First-principles data

Crystal & Space group & Theory & Hole effective mass at 20 degrees from the direction perpendicular to the bc plane [mₑ] & m$_{h}$* (∥ b) [mₑ] & Effective mass of holes at 20° to the c-axis [mₑ] \\
\hline
CmBr2Cl & Pm & r²SCAN+rVV10 & 1.9 & 2.4 & 11 \\